Computed values

Sc2PBi (R3m)
functional: DFT-PBEsol
density of states within about 0.4 eV of the Fermi level: 0.653 states/eV per atom

orthorhombic PbZrO3
functional: mBEEF
remark: doubtful: it includes the strain energy of another functional's geometry
formation energy: -2.7 eV per atom

Sc3Mn2IrSn2Ge (Pm)
functional: DFT-PBEsol
volume: 18 Å³ per atom

BaSnO3 (Imma), Al substituting for Sn, 1 in 6
functional: DFT-PBEsol
lattice constant a: 5.778 Å
lattice constant b: 8.194 Å
lattice constant c: 5.773 Å
mean distance from the doped site to its 6 nearest neighbours: 1.967 Å
change in volume per atom: -2.453 %

AlB2 (P6/mmm)
functional: SevenNet-l3i5 (machine-learned potential)
volume: 9 Å³ per atom

LiBaBi (P4/nmm)
functional: DFT-PBEsol
volume: 31 Å³ per atom

InGaN2 (Cm), Zn substituting for In (site 2 of 4), 1 in 8
functional: MACE-MPA-0 (machine-learned potential)
substitution energy: 0.2 eV

VMnIr2 (P4/mmm)
functional: DFT (r2SCAN)
remark: doubtful
lattice constant a: 3.865 Å
lattice constant c: 3.637 Å

ScS (P63/mmc), (11-20) surface, 7.2 Å film
functional: DFT (LDA)
work function: 3.4 eV

Cr2TiZr2N5 (R3m), neutral Zr vacancy (site 1 of 2), 40-atom cell, from the pure elements
functional: DFT-PBEsol
remark: not the ground state
formation energy: 3.5 eV

V2W (P63/mmc), (10-10) face, film 8.5 angstroms in thickness
functional: HSE12
remark: doubtful: it includes the strain energy of another functional's geometry
surface energy: 3.4 J/m²

Y6SiTe3S2 (C2/m), (100) face, film 10.0 angstroms in thickness
functional: N12
work function: 2.5 eV

NbMoSn2S8 (Pmm2), substitutional gallium on the tin site (site 2 of 2), 1 out of 4
functional: hybrid DFT (HSE06)
density of states within about 0.4 eV of the Fermi level: 0.383 states/eV per atom

Ba8Rh3Ag (R-3m), neutral rhodium monovacancy, 24-atom cell, chemical potentials of the pure elements
functional: DFT (r2SCAN)
formation energy: 0.3 eV

HgSiO3 (R-3c)
functional: TM
hole mass (harmonic mean over directions): 2.369 m_e

Cu2MoSe4 (I-42m), nanosheet, N = 3 layers
functional: rVV10
hole mass (harmonic mean over directions): 0.712 m_e

Sc2AsPO6 (R3m)
functional: DFT (r2SCAN)
elastic constant C33: 88.99 GPa
elastic constant C44: 23.64 GPa
energy of mixing from ScAsO3 and ScPO3 in the R3m structure: 4.449 meV/atom
Poisson's ratio (Hill average): 0.357
longitudinal speed of sound in a polycrystal: 6.317 km/s
transverse speed of sound in a polycrystal: 2.975 km/s

cubic ZnSe, substitutional ruthenium on the zinc site, 1 out of 16
functional: DFT (r2SCAN)
lattice constant a: 5.668 Å
mean distance from the doped site to its 4 nearest neighbours: 2.461 Å
change in volume per atom: 0.113 %

Nb2MoGe2 (P4/mbm)
functional: DFT (r2SCAN)
bulk modulus: 197 GPa

ZrPd14Sn (P4/mmm)
functional: DFT (r2SCAN)
lattice constant a: 5.618 Å
lattice constant c: 7.847 Å

CaLa5 (P4/mmm)
functional: hybrid DFT (HSE06)
density of states within about 0.4 eV of the Fermi level: 1.249 states/eV per atom

Mg3CdSn2O8 (Pm)
functional: DFT (r2SCAN)
energy of mixing from Cd2SnO4 and Mg2SnO4 in the Pbam structure: 23.75 meV/atom

Rb2ZnPo2 (Ibam)
functional: DSH
calculated widest gap near the Fermi level: 2.503 eV
calculated gap between filled and empty levels: 2.503 eV

SrCu2O3 (Cmmm), H substituting for O (6-fold site), 1 in 18
functional: HISS
density of states within about 0.4 eV of the Fermi level: 0.212 states/eV per atom